DFT results

## Cu2AsSeS2 (Cmc21)
r²SCAN results
Cu 3d electron count per atom (filled states): 9.7
E$_F$-referenced center of mass of the occupied Cu 3d partial DOS: -2.29 eV
As 4s electron count per atom (filled states): 1.8
E$_F$-referenced center of mass of the occupied As 4s partial DOS: -10.91 eV
As 4p electron count per atom (filled states): 2.8
Se 4p electron count per atom (filled states): 4.5